* CdHg3Se4 (R3m), at 0.5 GPa: GAM (remark: without LO-TO splitting) ω_max(Γ) 162 1/cm
* C1 Co2 (Pnnm, #58): r²SCAN calculated electronic band gap 0.00 eV